| Compound | Space group | Case | Theory | Result | lab value |
|---|---|---|---|---|---|
| K2CdO2 | Pbcn | Ca at the K position (CaK), 1 in 16 | r2SCAN | lattice parameter along the a axis 9.917 Å; lattice parameter b 6.169 Å; c-axis lattice parameter 6.210 Å; avg. dopant–NN distance (4 neighbors) 2.311 Å; lattice volume change on a per-atom basis -0.413 % | - |
| ruthenium monohydride | Fm-3m | Ti at the Ru position (TiRu), 1 in 16 | r2SCAN | lattice parameter along the a axis 3.975 Å; avg. dopant–NN distance (6 neighbors) 2.045 Å; lattice volume change on a per-atom basis 0.419 % | - |
| Ba2LaFe3O9 | P-3m1 | - | r2SCAN | lattice parameter along the a axis 5.559 Å; c-axis lattice parameter 6.781 Å | - |
| zirconium titanate | I41md | - | HSE06 | lattice parameter along the a axis 6.675 Å; c-axis lattice parameter 6.198 Å; density 4.885 g/cm³; ⟨dNN⟩ 1.960 Å; minimum nearest-neighbour distance 1.922 Å | ZrTiO4 (orthorhombic, Pbcn): density 5.15 g/cm³ (theoretical density from unit cell) |
| α-trizinc divanadate | - | Cu at the Zn position (Cu(Zn)) (site 1 of 2), 1 in 6 | r2SCAN | lattice parameter along the a axis 6.112 Å; lattice parameter b 11.57 Å; c-axis lattice parameter 8.160 Å; avg. dopant–NN distance (6 neighbors) 2.097 Å; lattice volume change on a per-atom basis 0.193 % | - |
| Ca9In3O2 | P-3m1 | Ge at the In position (GeIn) (site 2 of 2), 1 in 6 | r2SCAN | lattice parameter along the a axis 6.958 Å; c-axis lattice parameter 8.492 Å; avg. dopant–NN distance (12 neighbors) 3.444 Å; lattice volume change on a per-atom basis -1.851 % | - |
| famatinite Cu3SbS4 | I-42m | - | PBEsol | lattice parameter along the a axis 5.342 Å; c-axis lattice parameter 10.65 Å | a = 5.384, c = 10.77 Å (famatinite, 299 K, X-ray diffraction) |
| Ru4Co7Ni | P3m1 | Cu at the Ru position (CuRu) (site 3 of 4), 6.25% Cu | r2SCAN | lattice parameter along the a axis 2.586 Å; c-axis lattice parameter 24.50 Å; avg. dopant–NN distance (12 neighbors) 2.589 Å; lattice volume change on a per-atom basis -0.399 % | - |
| In7P4As2Sb | Cm | S at the P position (SP) (site 3 of 4), 1 in 12 | r2SCAN | lattice parameter along the a axis 7.463 Å; lattice parameter b 4.296 Å; c-axis lattice parameter 24.61 Å; avg. dopant–NN distance (4 neighbors) 2.678 Å; lattice volume change on a per-atom basis 0.822 % | - |
| Ba2Ga3Al4Ge | P-4m2 | - | r2SCAN | lattice parameter along the a axis 4.602 Å; c-axis lattice parameter 10.75 Å; density 4.846 g/cm³; ⟨dNN⟩ 2.827 Å; mean interatomic distance between germanium and its 4 nearest neighbouring atoms 2.656 Å | - |
| TaRuPd2 | P4/mmm | Mn substituting for Ru, 1 in 8 | PBEsol | lattice parameter along the a axis 3.817 Å; c-axis lattice parameter 4.023 Å; avg. dopant–NN distance (12 neighbors) 2.745 Å; lattice volume change on a per-atom basis -0.021 % | - |
| WMo3S6Se2 | Imm2 | - | r2SCAN+D3(BJ) | lattice parameter along the a axis 3.203 Å; lattice parameter b 25.11 Å; c-axis lattice parameter 5.541 Å | - |
| KGeO6I | P312 | - | r2SCAN | lattice parameter along the a axis 5.029 Å; c-axis lattice parameter 6.045 Å | - |
| aurous chloride | I41/amd | Pb at the Au position (PbAu), 1 in 16 | r2SCAN | lattice parameter along the a axis 6.982 Å; c-axis lattice parameter 8.681 Å; avg. dopant–NN distance (2 neighbors) 2.840 Å | - |
| W3MoS4Te4 | - | Se at the S position (SeS) (site 2 of 2) in a sheet, 1 in 12 | r2SCAN | lattice parameter along the a axis 3.374 Å; lattice parameter b 11.65 Å; height difference Δz between the highest and lowest atoms 3.675 Å; avg. dopant–NN distance (3 neighbors) 2.555 Å; change in the in-plane area per atom 0.345 % | - |
| Ca2MgRh4As3 | P-4m2 | Si at the As position (SiAs) (4-fold site), 1 in 12 | r2SCAN | lattice parameter along the a axis 4.014 Å; c-axis lattice parameter 11.01 Å; avg. dopant–NN distance (4 neighbors) 2.377 Å; lattice volume change on a per-atom basis -0.476 % | - |
| K2TaSnO6 | Fm-3m | Sb at the Sn position (SbSn), 1 in 4 | r2SCAN | lattice parameter along the a axis 8.047 Å; avg. dopant–NN distance (6 neighbors) 1.995 Å; lattice volume change on a per-atom basis -1.164 % | - |
| CsCl-type cobalt monosilicide | Pm-3m | Zn at the Co position (ZnCo), 1 in 16 | r2SCAN | lattice parameter along the a axis 2.777 Å; avg. dopant–NN distance (8 neighbors) 2.477 Å; lattice volume change on a per-atom basis 1.466 % | - |
| Fe5Ga | C2/m | In substituting for Ga, 1 in 4 | r2SCAN | lattice parameter along the a axis 4.019 Å; lattice parameter b 11.99 Å; c-axis lattice parameter 3.091 Å; avg. dopant–NN distance (14 neighbors) 2.740 Å; lattice volume change on a per-atom basis 2.471 % | - |
| Sr7Bi3O2 | I4/mmm | La at the Sr position (LaSr) (site 3 of 3), 1 in 14 | r2SCAN | lattice parameter along the a axis 5.006 Å; c-axis lattice parameter 29.10 Å; avg. dopant–NN distance (2 neighbors) 2.461 Å; lattice volume change on a per-atom basis 0.677 % | - |
| α-SnS | Pnma | Br substituting for S, 1 in 16 | r2SCAN | lattice parameter along the a axis 11.38 Å; lattice parameter b 3.918 Å; c-axis lattice parameter 4.648 Å; avg. dopant–NN distance (3 neighbors) 3.037 Å; lattice volume change on a per-atom basis 1.015 % | - |
| Ta3Ru | Fm-3m | - | r2SCAN | lattice parameter along the a axis 6.430 Å | - |
| Sc3AlO6 | R-3 | S substituting for O (site 2 of 2), 1 in 24 | HSE06 | lattice parameter along the a axis 8.721 Å; c-axis lattice parameter 10.27 Å; avg. dopant–NN distance (4 neighbors) 2.414 Å; lattice volume change on a per-atom basis 2.544 % | - |
| Cu4Si | I4/m | - | r2SCAN | lattice parameter along the a axis 5.629 Å; c-axis lattice parameter 3.647 Å; density 8.113 g/cm³; ⟨dNN⟩ 2.480 Å; mean interatomic distance between silicon and its 12 nearest neighbouring atoms 2.533 Å | Cu4Si (phase not stated): density 7.53 g/cm³ |